Simulation summary

formula; symmetry; system; functional; remark; result
Ti(0001) (clean surface); -; ordered monolayer of the thiol C6H6S (R-SH → RS* + ½ H2, R = phenyl), 2-molecule cell, 4.49 molecules/nm²; rev-vdW-DF2; "not checked against measurements; r2SCAN+rVV10's magnetism here may be an artefact; a ring has leant over, and binds through its carbons; without spin, though the layer may be magnetic"; "energy of reaction per attached molecule starting from the unfunctionalised substrate and the gas (negative if downhill) -3.77 eV; SAM formation energy per area vs the unfunctionalized surface and gas-phase precursor (favorable when negative) -16.9 eV/nm²"
gaseous SbOCl3; -; name: trichlorooxoantimony; G0W0@ωB97X-D3(BJ)//ωB97X-D3(BJ); -; electron binding energy of occupied level 1, numbered downward from the highest with degenerate levels taken together 11.2 eV
amorphous HfO2 film with TiN(001) top and bottom electrodes; -; "O atom (bonded to 2 Hf at 2.03 to 2.17 Å and 1 Ti at 2.15 Å; bonded to the added Ti; 4.3 Å into the amorphous HfO2 from the electrode's outer plane) at Ti on Hf's site (2.1 Å into the amorphous HfO2 from the electrode's outer plane) in a stack"; LAK ΔSCF on r²SCAN geometries; "atoms' shifts narrowly missed their lab check; one small model of the interface; the stack has a lower, rebuilt form"; ΔEB(O 1s) relative to the same atom in the defect-free system -0.54 eV
o-HfO2; Pca2_1, orthorhombic; Ti_Hf defect, charge -2, spin 1, about C1 symmetry, nucleus: Ti with 7 O at 2.15 to 2.40 Å, part of the defect and with the most spin; HSE06; "transition-metal guests' couplings missed their lab check; much of the isotropic part may be the PAW potential's error; the electron may be partly the host's own; the orbital term is left out, and may be large"; "principal titanium-47 hyperfine parameter closest to zero 38.3 MHz; principal value of A(⁴⁷Ti) with the second-largest magnitude 42.4 MHz; principal titanium-47 hyperfine parameter of greatest magnitude 45.3 MHz; core-polarization (CP) term of the ⁴⁷Ti contact hyperfine interaction 51.2 MHz"
first transition state in the aqueous oxidation of the Si-Si bond of SiHF-Si on an edge of a ten-atom cage cut from silicon and capped with H, as on a (100) face (a cluster model of silicon) by peracetic acid with HF; -; "3 further explicit waters, etchant at 1 mol/L, its parts already together, multistep oxidation; at this point: Si-O forms and H transfer"; B3LYP-D4/C-PCM; -; "Si–Si(leaving group) distance 2.350 angstrom; magnitude of the imaginary wavenumber 252 cm^-1; silicon–oxygen separation along the forming bond 2.306 angstrom; attack angle relative to the bond to the leaving group 86 degrees"
CH2CHCH2 adsorbed on silicon-terminated RhSi(011) with the MnP structure (lattice axes b < a < c) and a precoverage of 6.3 Cl per nm²; -; 1.58 nm² of surface per periodic cell; r²SCAN+rVV10//rev-vdW-DF2; the same calculation in rev-vdW-DF2 missed its lab check on clean surfaces; "E_form using CH4 gas and H2 gas as references 3.09 eV; adsorption energy difference from the bare surface (positive if weaker) 0.71 eV"
the gas-phase protolysis W(OH)Cl5 + H2O → W(OH)2Cl4 + HCl; -; -; r²SCAN-D4//ωB97X-D3(BJ); the same calculation in ωB97M-V missed its lab check on transition metals' reaction enthalpies; ΔH_rxn at 298 K -25.0 kJ/mol
P-doped ZnTe (F-43m, 6.25% of Te sites substituted, 1.1×10²¹ cm⁻³); -; neutral dopant repeated periodically, cell clamped at the dopant-free r2SCAN+rVV10 lattice, SO coupling ignored; TASK on r²SCAN geometries; the same calculation in HSE06 missed its lab check; "blue shift of the absorption edge 0.402 eV; m*_opt (holes) 0.551 m₀; Drude plasma frequency 1.67 eV"